Compound  Case  Functional  Remark  Transition level above valence band of 4H-SiC (0/-1) [eV]
a Si dangling bond (backed by three C) with Al in place of the Si near the interface of SiO2 on the polar faces of 4H-SiC  0.8 Å into the 4H-SiC from interface 1, the Si face, (0001), of 4H-SiC against SiO2  HISS  one site in one model; one charge is only metastable; the same calculation in HSE06 missed its lab check  4.05